Computed values

In the lab, undoped Ga0.25Al0.75As (alloy, F-43m) shows a band gap of 2.0 eV (300 K, indirect, Schottky barrier photoresponse). DFT-HSE06 predicts that tin incorporated on the aluminum sublattice ($\mathrm{Sn_{Al}}$) (site 1 of 2) in ordered Ga$_{0.25}$Al$_{0.75}$As (I$\bar{4}$2m) (substitution level 1/15) has a calculated maximum gap around the Fermi energy of 2.052 eV and a calculated highest occupied to lowest unoccupied eigenvalue gap of 0.000 eV.

r2SCAN+D3(BJ)-ATM+SOC gives ordered MoS$_{1.25}$Se$_{0.25}$Te$_{0.5}$ (Pm) a calculated maximum gap around the Fermi energy of 0.626 eV and a calculated highest occupied to lowest unoccupied eigenvalue gap of 0.626 eV.

HISS predicts that lead incorporated on the silver sublattice ($\mathrm{Pb_{Ag}}$) in a sheet of Ag$_{2}$HfCl$_{6}$ (substitution level 1/8) (remark: doubtful) has a calculated maximum gap around the Fermi energy of 4.485 eV and a total magnetic moment per cell of 1 μB.

DFT-HSE06 gives a neutral nitrogen-site vacancy ($\mathrm{V_{N}}$) (site 5 of 5) in Ga$_{4}$Al$_{3}$N$_{5}$P$_{2}$ (Cm) (calculated in a cell of 28 atoms) a calculated maximum gap around the Fermi energy of 0.370 eV and a calculated highest occupied to lowest unoccupied eigenvalue gap of 0.000 eV.